Computed values

[r²SCAN] monoclinic Rb₂H₂S in C2/c (remark: without LO-TO splitting): highest optical phonon frequency at Γ = 4255 cm⁻¹
[GGA-PBEsol] tetragonal Na₂MgSnSe₄ in I4̄, pressure: 1 GPa: computed bandgap = 1.6 eV
[HLE17] tetragonal KNa₂BiO₄ in I4̄2m: mh* (harmonic average over directions) = 2.323 m0
[GGA-PBEsol] tetragonal SrAu₂CuSn in I4̄m2: lowest optical-branch frequency at the BZ center (negative for an imaginary mode) = 45.83 cm⁻¹
[r²SCAN+D3(BJ)] monoclinic lead tetrachloride in C2/c, pressure: 3 GPa: lattice constant a = 11.41 Å, b-axis length = 5.012 Å, lattice parameter c = 9.859 Å, theoretical density = 4.573 g/cc, mean nearest-neighbour distance = 2.391 Å
[GGA-PBEsol] cubic V₄FeW₃ in Im3̄m: lowest optical-branch frequency at the BZ center (negative for an imaginary mode) = 139.9 cm⁻¹
[GGA-PBEsol] orthorhombic Sc₂ZrSe₄ in Cmmm: electron-phonon resistivity at 300 K = 47 μΩ-cm
[PBEsol+SOC] cubic TiMnNiAl in F4̄3m: electronic density of states near the Fermi level (within about 0.2 eV) = 0.468 states/eV per atom